Computed values

At the r²SCAN level, a (10-12) slab of β-BaZr(PO₄)₂ shows a surface energy of 0.65 J/m². At the r²SCAN level, a (011) slab of beryllium rhodium oxide (BeRh₂O₄) in Pnma (remark: may be polar) shows a surface energy of 1.99 J/m². According to r²SCAN, a (110) slab of m-ZrO₂ has a surface energy of 1.46 J/m². In experiments on ZrO2 (monoclinic, P21/c), the mean surface energy is 2.9 J/m² (surface enthalpy, hydrated surface, averaged over facets, calorimetry on nanoparticles). According to r²SCAN, the (11-20) surface of TaN in P-62m has a surface energy of 2.90 J/m². According to r²SCAN, a (100) slab of lanthanum ruthenium silicide (LaRuSi₃) in I4mm has a surface energy of 1.35 J/m². According to GGA-PBEsol, a (12-32) slab of Hf-Ni-Ga compound Hf₂NiGa₃ in R-3m (ISPIN = 1) has a surface energy of 1.90 J/m². At the r²SCAN level, a (11-23) slab of Sc-Nb-Pd-Sn compound ScNbPd₂Sn₂ in R3m (remark: may be polar) shows a surface energy of 1.62 J/m². According to r²SCAN+rVV10, a (13-3) slab of Sr₃Se₂S in Cc has a surface energy of 0.54 J/m². At the r²SCAN level, a (101) slab of lithium scandium oxide (Li₃Sc₅O₈) in P-4m2 shows a surface energy of 1.32 J/m². According to r²SCAN, a (120) slab of ordered Sc₀.₅Ga₀.₅N in Pmc2₁ has a surface energy of 1.61 J/m². At the r²SCAN level, a (113) slab of Pd-Cu-Al compound PdCu₅Al₂ in P-4m2 shows a surface energy of 1.63 J/m². At the r²SCAN+rVV10 level, a (010) slab of Al₂TeSe₂ in Cc shows a surface energy of 0.45 J/m². According to r²SCAN, a (0001) slab of Li-Mg-Zn compound Li₃MgZn in R3m has a surface energy of 0.64 J/m². According to r²SCAN+rVV10, the (010) surface of Ti2ON2 in P1 has a surface energy of 1.66 J/m². At the r²SCAN level, a (20-1) slab of Ga₂Al₂GeO₈ in C2/m shows a surface energy of 1.13 J/m². According to r²SCAN, a (11-4) slab of magnesium gallium fluoride (MgGaF₅) in P1 has a surface energy of 0.53 J/m².